MIM structure with a monoclinic ZrO$_2$(010) dielectric, TiN(001) electrodes and 5.5 × 10¹⁴ cm⁻² of excess O, Zr atom (bonded to 8 O at 2.10 to 2.53 Å; 3.2 Å from the defect's centre; 3.0 Å into the monoclinic ZrO2(010) from the electrode's outer plane) at H on O's site (2.0 Å into the monoclinic ZrO2(010) from the electrode's outer plane) in a stack / r2SCAN ΔSCF (remark: atoms' shifts narrowly missed their lab check; one small model of the interface; includes a wider rearrangement of the stack; atoms move off their sites; a final state screened by an electron from the metal, up to 1 eV under the poorly screened one; the oxide's binding energies are probably too high) / Zr 3d XPS binding energy difference (solid vs. Fermi level minus gas-phase ZrF$_4$ vs. vacuum level) -8.80 eV
o-phase Hf$_{0.5}$Zr$_{0.5}$O$_2$ with W(001) top and bottom electrodes, Zr atom (bonded to 6 O at 2.07 to 2.40 Å; 3.1 Å into the orthorhombic Hf0.5Zr0.5O2 from the electrode's outer plane that the polarization points away from) in a stack / LAK ΔSCF on r2SCAN geometries (remark: atoms' shifts narrowly missed their lab check; one small model of the interface; a final state screened by an electron from the metal, up to 1 eV under the poorly screened one; the oxide's binding energies are probably too high) / Zr 3d XPS binding energy difference (solid vs. Fermi level minus gas-phase ZrF$_4$ vs. vacuum level) -9.37 eV
amorphous ZrO$_2$ layer contacted on both sides by Pt(111), mean line of the regular Zr atoms 3 to 5.5 Å from the metal in the amorphous ZrO2 in a stack / LAK ΔSCF on r2SCAN geometries (remark: one small model of the interface; the oxide's binding energies are probably too high) / Zr 3d XPS binding energy difference (solid vs. Fermi level minus gas-phase ZrF$_4$ vs. vacuum level) -9.58 eV
orthorhombic Hf$_{0.5}$Zr$_{0.5}$O$_2$ sandwiched between two TiN(111) electrodes with 5.6 extra O/nm², Zr atom (bonded to 6 O at 2.06 to 2.38 Å; 2.1 Å from the defect's centre; 2.8 Å into the orthorhombic Hf0.5Zr0.5O2 from the electrode's outer plane that the polarization points away from) at an O vacancy (3.8 Å into the orthorhombic Hf0.5Zr0.5O2 from the electrode's outer plane that the polarization points away from) in a stack / r2SCAN ΔSCF (remark: atoms' shifts narrowly missed their lab check; one small model of the interface; the oxide has a head-to-head domain wall; a final state screened by an electron from the metal, up to 1 eV under the poorly screened one; the oxide's binding energies are probably too high) / Zr 3d XPS binding energy difference (solid vs. Fermi level minus gas-phase ZrF$_4$ vs. vacuum level) -9.38 eV